First-principles data

We ran DFT (r2SCAN) on a slab model of the (100) surface of YRh2Ga2 (thickness t ≈ 8 Å (ordered-cell indices), Ge substitution at the outermost Ga sites) and found that its vacuum work function is 4.16 eV.

We ran SOGGA on the (001) surface of In2Se (space group Cmcm) (15.0 Å film) and found that its vacuum work function is 4.13 eV.

When the (110) surface of TiVC (space group I-42d) (9.7 Å film) is calculated with WC (remark: doubtful: the cells may be in different spin or electronic states, so their differences needn't come from the stated change), the vacuum work function is 2.42 eV.

When a tetragonal VPd2Zn(110) slab (space group P4/mmm) (3.9 Å thin film) is calculated with HSE03, the vacuum work function is 4.47 eV.

We ran DFT (LDA) on a tetragonal TiIr8(110) slab (space group I4/mmm) (11.5 Å thin film) and found that its vacuum work function is 5.03 eV.

We ran hybrid DFT (HSE06) on a tetragonal Sc3CuAl2(101) slab (space group P4/mmm) (6.1 Å thin film) and found that its vacuum work function is 3.88 eV.

When a hexagonal Hf4AuGeN2(11-20) slab (space group P-6m2) (6.4 Å thin film) is calculated with DFT (LDA), the vacuum work function is 3.45 eV.

We ran DFT (PBEsol) on the (110) surface of PuTe (space group Fm-3m) (10.9 Å film) and found that its vacuum work function is 3.12 eV.

We ran optPBE-vdW on a trigonal SrAu2AgZn2(11-20) slab (space group P-3m1) (4.5 Å thin film) (remark: doubtful) and found that its vacuum work function is 3.96 eV.

We ran WC on a tetragonal Y5Zn(110) slab (space group P4/mmm) (10.0 Å thin film) and found that its vacuum work function is 2.21 eV.

We ran HISS on a slab model of the (100) surface of CaRuSn (slab thickness of about 9 Å, surface indexed in the ordered cell) and found that its vacuum work function is 3.59 eV.

We ran DFT (r2SCAN) on a monoclinic Hf2NiSi2(010) slab (space group C2/m) (5.8 Å thin film) and found that its vacuum work function is 4.31 eV.

When a trigonal Ti5Ni7(10-10) slab (space group P-3m1) (12.4 Å thin film) is calculated with r²SCAN+rVV10, the vacuum work function is 4.23 eV.

When the (311) surface of purple plague (AuAl2) (space group Fm-3m) (5.4 Å film) is calculated with DFT (PBEsol), the vacuum work function is 4.45 eV.

When a 2D form of monoclinic NbMoSe2Te2 (space group Cm) (2-layer-thick film) is calculated with DFT (LDA) (remark: doubtful), the vacuum work function is 5.24 eV.

We ran DFT (PBEsol) on a trigonal PtAg2(10-11) slab (space group P-3m1) (11.4 Å thin film) and found that its vacuum work function is 4.75 eV.